r2SCAN meta-GGA gives V5Al4 in I4/mmm a formation energy of -0.2 eV per atom.
BEEF-vdW gives Ti5Co6Cu in Immm (remark: doubtful: it includes the strain energy of another functional's geometry) a formation energy of -0.3 eV per atom.
HSE06 hybrid DFT predicts that tetragonal intermetallic V$_{4}$TiNbGa$_{4}$ in P4/m, no. 83 has a formation energy of -0.3 eV per atom.
r2SCAN meta-GGA gives hexagonal intermetallic Pd$_{6}$AuSn in P$\bar{6}$m2, no. 187 a formation energy of -0.3 eV per atom.
DFT (PBEsol) gives Ga6Al2PNAs6 in Amm2 a formation energy of -0.4 eV per atom.
HSE06 hybrid DFT gives tetragonal intermetallic Mg$_{4}$ZrZn$_{5}$ in P4/mmm, no. 123 (remark: doubtful: it includes the strain energy of another functional's geometry) a formation energy of -0.1 eV per atom.
r2SCAN meta-GGA predicts that tetragonal AgCuSb (silver copper antimonide) in P4/nmm, no. 129 has a formation energy of 0.1 eV per atom.
r2SCAN+SOC gives cubic titanium(IV) selenide in Fd$\bar{3}$m, no. 227 (remark: doubtful: it includes the strain energy of another functional's geometry) a formation energy of -1.3 eV per atom.
DFT (PBEsol) predicts that monoclinic AgCdAlTe$_{3}$ (silver cadmium aluminum telluride) in Cm, no. 8 has a formation energy of -0.3 eV per atom.
PET-OMAD-S+D3(BJ) (machine-learned potential) gives monoclinic Mo$_{3}$S$_{2}$Se$_{3}$Te in Cm, no. 8 a formation energy of -0.7 eV per atom.
PBEsol+D3(BJ) gives Cd2Zn2TeS3 in Cm (remark: doubtful: it includes the strain energy of another functional's geometry) a formation energy of -0.6 eV per atom.
optB88-vdW predicts that Ti2WAl in P4/mmm (remark: doubtful: it includes the strain energy of another functional's geometry) has a formation energy of -0.3 eV per atom.
MACE-MPA-0 (machine-learned potential) gives orthorhombic ScMnGe (scandium manganese germanide) in Pnma, no. 62 (remark: not the ground state) a formation energy of -0.6 eV per atom.
r2SCAN+D3(BJ) predicts that Janus SnSSe has a formation energy of -0.5 eV per atom.
SCAN+rVV10 predicts that orthorhombic intermetallic Mg$_{5}$RhIn$_{2}$ in Amm2, no. 38 (remark: doubtful: it includes the strain energy of another functional's geometry) has a formation energy of -0.3 eV per atom.
DFT-LDA predicts that CoCuAl in P21/m (remark: doubtful: it includes the strain energy of another functional's geometry) has a formation energy of -0.1 eV per atom.
SevenNet-0 (machine-learned potential) predicts that CrInSe3 in Cmc21 (remark: doubtful: it includes the strain energy of another functional's geometry) has a formation energy of -0.5 eV per atom.
vdW-DF2 predicts that monoclinic intermetallic CrCo$_{5}$ in Cm, no. 8 (remark: doubtful: it includes the strain energy of another functional's geometry) has a formation energy of 0.1 eV per atom.
DFT (PBEsol) gives rhombohedral LaScRu$_{2}$O$_{6}$ (lanthanum scandium ruthenium oxide) in R3, no. 146 a formation energy of -2.1 eV per atom.
r2SCAN meta-GGA gives tetragonal intermetallic Y$_{2}$Zn$_{2}$Al in P4/mbm, no. 127 a formation energy of -0.4 eV per atom.
r2SCAN meta-GGA predicts that cubic intermetallic Hf$_{12}$Ir$_{3}$Pt in Fm$\bar{3}$, no. 202 has a formation energy of -0.5 eV per atom.
HSE06 hybrid DFT predicts that monoclinic NbCrB$_{8}$ (niobium chromium boride) in C2/m, no. 12 has a formation energy of -0.1 eV per atom.
PET-OMAD-S (machine-learned potential) predicts that tetragonal intermetallic YSc$_{4}$ in I4/mmm, no. 139 has a formation energy of 0.1 eV per atom.
BEEF-vdW predicts that orthorhombic intermetallic Ca$_{3}$Cd$_{4}$ in Immm, no. 71 has a formation energy of -0.3 eV per atom.